1. monoclinic Ni-Au-Zn compound NiAuZn4 [C2/m, no. 12]: r2SCAN meta-GGA imaginary dielectric function ε2 (interband only) at 3 eV 14, imaginary dielectric function ε2 (interband only) at 5 eV 5.7
2. SrNiZn3 [Pm-3m]: r2SCAN meta-GGA imaginary dielectric function ε2 (interband only) at 0.5 eV 3.2, imaginary dielectric function ε2 (interband only) at 0.75 eV 1.9, imaginary dielectric function ε2 (interband only) at 1 eV 13, imaginary dielectric function ε2 (interband only) at 1.25 eV 18, imaginary dielectric function ε2 (interband only) at 1.5 eV 9.5, imaginary dielectric function ε2 (interband only) at 2 eV 13
3. rhombohedral Y8P3NTe4 [R-3m, no. 166]: r2SCAN meta-GGA imaginary dielectric function ε2 (interband only) at 3 eV 6.3, imaginary dielectric function ε2 (interband only) at 5 eV 9.9
4. C15 LuFe2 [Fd-3m, no. 227]: r2SCAN meta-GGA imaginary dielectric function ε2 (interband only) at 3 eV 12, imaginary dielectric function ε2 (interband only) at 5 eV 6.5
5. Ca2AuZn3Al4 [P-4m2]: r2SCAN meta-GGA imaginary dielectric function ε2 (interband only) at 3 eV 15, imaginary dielectric function ε2 (interband only) at 5 eV 4.8
6. cubic magnesium rhodium palladium antimonide MgRhPdSb [F-43m, no. 216]: r2SCAN meta-GGA imaginary dielectric function ε2 (interband only) at 3 eV 15, imaginary dielectric function ε2 (interband only) at 5 eV 5.3
7. tetragonal strontium zinc gallium germanide Sr2Zn4Ga3Ge [P-4m2, no. 115]: r2SCAN meta-GGA imaginary dielectric function ε2 (interband only) at 0.5 eV 64, imaginary dielectric function ε2 (interband only) at 0.75 eV 36, imaginary dielectric function ε2 (interband only) at 1 eV 22, imaginary dielectric function ε2 (interband only) at 1.25 eV 17, imaginary dielectric function ε2 (interband only) at 1.5 eV 19, imaginary dielectric function ε2 (interband only) at 2 eV 13
8. cubic Rh-Sn compound Rh7Sn [Fm-3m, no. 225]: r2SCAN meta-GGA imaginary dielectric function ε2 (interband only) at 0.5 eV 130, imaginary dielectric function ε2 (interband only) at 0.75 eV 63, imaginary dielectric function ε2 (interband only) at 1 eV 56, imaginary dielectric function ε2 (interband only) at 1.25 eV 48, imaginary dielectric function ε2 (interband only) at 1.5 eV 42, imaginary dielectric function ε2 (interband only) at 2 eV 23
9. Zr2C [R-3m]: r2SCAN meta-GGA imaginary dielectric function ε2 (interband only) at 0.5 eV 24, imaginary dielectric function ε2 (interband only) at 0.75 eV 30, imaginary dielectric function ε2 (interband only) at 1 eV 32, imaginary dielectric function ε2 (interband only) at 1.25 eV 23, imaginary dielectric function ε2 (interband only) at 1.5 eV 21, imaginary dielectric function ε2 (interband only) at 2 eV 12
10. perovskite CaPdH3 [Pm-3m]: r2SCAN meta-GGA imaginary dielectric function ε2 (interband only) at 0.5 eV 8.0, imaginary dielectric function ε2 (interband only) at 0.75 eV 20, imaginary dielectric function ε2 (interband only) at 1 eV 6.6, imaginary dielectric function ε2 (interband only) at 1.25 eV 2.5, imaginary dielectric function ε2 (interband only) at 1.5 eV 1.2, imaginary dielectric function ε2 (interband only) at 2 eV 1.2
11. tetragonal Mg-Rh-Al-Sn compound Mg2Rh4AlSn [P4/mmm, no. 123]: r2SCAN meta-GGA imaginary dielectric function ε2 (interband only) at 0.5 eV 16, imaginary dielectric function ε2 (interband only) at 0.75 eV 19, imaginary dielectric function ε2 (interband only) at 1 eV 24, imaginary dielectric function ε2 (interband only) at 1.25 eV 26, imaginary dielectric function ε2 (interband only) at 1.5 eV 24, imaginary dielectric function ε2 (interband only) at 2 eV 18
12. MgIrCuAl [F-43m]: r2SCAN meta-GGA imaginary dielectric function ε2 (interband only) at 0.5 eV 41, imaginary dielectric function ε2 (interband only) at 0.75 eV 53, imaginary dielectric function ε2 (interband only) at 1 eV 35, imaginary dielectric function ε2 (interband only) at 1.25 eV 19, imaginary dielectric function ε2 (interband only) at 1.5 eV 8.6, imaginary dielectric function ε2 (interband only) at 2 eV 8.1
13. monoclinic calcium gallium tin nitride Ca2GaSnN [P21/m, no. 11]: r2SCAN meta-GGA imaginary dielectric function ε2 (interband only) at 3 eV 12, imaginary dielectric function ε2 (interband only) at 5 eV 9.2
14. tetragonal Ni-Rh-Ga compound Ni4RhGa5 [P4/mmm, no. 123]: r2SCAN meta-GGA imaginary dielectric function ε2 (interband only) at 0.5 eV 56, imaginary dielectric function ε2 (interband only) at 0.75 eV 18, imaginary dielectric function ε2 (interband only) at 1 eV 18, imaginary dielectric function ε2 (interband only) at 1.25 eV 12, imaginary dielectric function ε2 (interband only) at 1.5 eV 8.5, imaginary dielectric function ε2 (interband only) at 2 eV 11
15. Y6SiP2Te3 [C2/m]: r²SCAN+rVV10 imaginary dielectric function ε2 (interband only) at 0.5 eV 1.9, imaginary dielectric function ε2 (interband only) at 0.75 eV 0.74, imaginary dielectric function ε2 (interband only) at 1 eV 0.99, imaginary dielectric function ε2 (interband only) at 1.25 eV 2.0, imaginary dielectric function ε2 (interband only) at 1.5 eV 5.7, imaginary dielectric function ε2 (interband only) at 2 eV 7.5
16. orthorhombic Ca-Mg-Zn compound Ca3Mg4Zn4 [Immm, no. 71]: r2SCAN meta-GGA imaginary dielectric function ε2 (interband only) at 0.5 eV 103, imaginary dielectric function ε2 (interband only) at 0.75 eV 50, imaginary dielectric function ε2 (interband only) at 1 eV 28, imaginary dielectric function ε2 (interband only) at 1.25 eV 16, imaginary dielectric function ε2 (interband only) at 1.5 eV 12, imaginary dielectric function ε2 (interband only) at 2 eV 15
17. tetragonal La-Au-Al compound La2AuAl7 [P-4m2, no. 115]: r2SCAN meta-GGA imaginary dielectric function ε2 (interband only) at 3 eV 18, imaginary dielectric function ε2 (interband only) at 5 eV 7.2
18. rhombohedral cerium rhenium boride Ce8Re13B12 [R-3m, no. 166]: r2SCAN meta-GGA imaginary dielectric function ε2 (interband only) at 3 eV 21, imaginary dielectric function ε2 (interband only) at 5 eV 13
19. orthorhombic barium rhodium phosphide BaRhP [Cmce, no. 64]: r2SCAN meta-GGA imaginary dielectric function ε2 (interband only) at 0.5 eV 33, imaginary dielectric function ε2 (interband only) at 0.75 eV 14, imaginary dielectric function ε2 (interband only) at 1 eV 9.6, imaginary dielectric function ε2 (interband only) at 1.25 eV 13, imaginary dielectric function ε2 (interband only) at 1.5 eV 22, imaginary dielectric function ε2 (interband only) at 2 eV 7.6
20. monoclinic Ag7S2F2 [C2/m, no. 12]: r2SCAN meta-GGA imaginary dielectric function ε2 (interband only) at 3 eV 5.9, imaginary dielectric function ε2 (interband only) at 5 eV 6.2
21. orthorhombic lanthanum magnesium germanide La3Mg4Ge4 [Immm, no. 71]: r2SCAN meta-GGA imaginary dielectric function ε2 (interband only) at 0.5 eV 23, imaginary dielectric function ε2 (interband only) at 0.75 eV 24, imaginary dielectric function ε2 (interband only) at 1 eV 19, imaginary dielectric function ε2 (interband only) at 1.25 eV 17, imaginary dielectric function ε2 (interband only) at 1.5 eV 16, imaginary dielectric function ε2 (interband only) at 2 eV 14
22. orthorhombic Mg-Ir-Ga compound MgIrGa [I212121, no. 24]: r2SCAN meta-GGA imaginary dielectric function ε2 (interband only) at 3 eV 8.8, imaginary dielectric function ε2 (interband only) at 5 eV 8.9
23. tetragonal Ti-Fe-Pd compound Ti2FePd [P4/mmm, no. 123]: r2SCAN meta-GGA imaginary dielectric function ε2 (interband only) at 0.5 eV 90, imaginary dielectric function ε2 (interband only) at 0.75 eV 60, imaginary dielectric function ε2 (interband only) at 1 eV 40, imaginary dielectric function ε2 (interband only) at 1.25 eV 26, imaginary dielectric function ε2 (interband only) at 1.5 eV 18, imaginary dielectric function ε2 (interband only) at 2 eV 18
24. MgHfAu6 [C2/m]: r2SCAN meta-GGA imaginary dielectric function ε2 (interband only) at 0.5 eV 51, imaginary dielectric function ε2 (interband only) at 0.75 eV 47, imaginary dielectric function ε2 (interband only) at 1 eV 44, imaginary dielectric function ε2 (interband only) at 1.25 eV 39, imaginary dielectric function ε2 (interband only) at 1.5 eV 35, imaginary dielectric function ε2 (interband only) at 2 eV 20
25. tetragonal strontium platinum gallium phosphide Sr2Pt4Ga3P [P-4m2, no. 115]: r2SCAN meta-GGA imaginary dielectric function ε2 (interband only) at 3 eV 7.9, imaginary dielectric function ε2 (interband only) at 5 eV 4.8
26. trigonal Ca-La-Al compound CaLa3Al8 [P3m1, no. 156]: r2SCAN meta-GGA imaginary dielectric function ε2 (interband only) at 3 eV 14, imaginary dielectric function ε2 (interband only) at 5 eV 7.0
27. tetragonal Y-In compound Y5In [P4/mmm, no. 123]: r2SCAN meta-GGA imaginary dielectric function ε2 (interband only) at 3 eV 12, imaginary dielectric function ε2 (interband only) at 5 eV 4.4
28. hexagonal scandium gold silicide ScAuSi [P-6m2, no. 187]: r2SCAN meta-GGA imaginary dielectric function ε2 (interband only) at 3 eV 18, imaginary dielectric function ε2 (interband only) at 5 eV 10
29. tetragonal V-Cu-Au compound V2CuAu [P4mm, no. 99]: r2SCAN meta-GGA imaginary dielectric function ε2 (interband only) at 3 eV 20, imaginary dielectric function ε2 (interband only) at 5 eV 10
30. rhombohedral Sr-Pd-Zn compound SrPdZn2 [R-3m, no. 166]: r2SCAN meta-GGA imaginary dielectric function ε2 (interband only) at 3 eV 5.8, imaginary dielectric function ε2 (interband only) at 5 eV 3.6
31. cubic Sc-Ir-Pd-Zn compound ScIrPdZn [F-43m, no. 216]: r2SCAN meta-GGA imaginary dielectric function ε2 (interband only) at 0.5 eV 100, imaginary dielectric function ε2 (interband only) at 0.75 eV 74, imaginary dielectric function ε2 (interband only) at 1 eV 55, imaginary dielectric function ε2 (interband only) at 1.25 eV 37, imaginary dielectric function ε2 (interband only) at 1.5 eV 21, imaginary dielectric function ε2 (interband only) at 2 eV 14
32. monoclinic Ni-Au-Zn compound NiAuZn6 [C2/m, no. 12]: r2SCAN meta-GGA imaginary dielectric function ε2 (interband only) at 0.5 eV 47, imaginary dielectric function ε2 (interband only) at 0.75 eV 39, imaginary dielectric function ε2 (interband only) at 1 eV 38, imaginary dielectric function ε2 (interband only) at 1.25 eV 30, imaginary dielectric function ε2 (interband only) at 1.5 eV 27, imaginary dielectric function ε2 (interband only) at 2 eV 23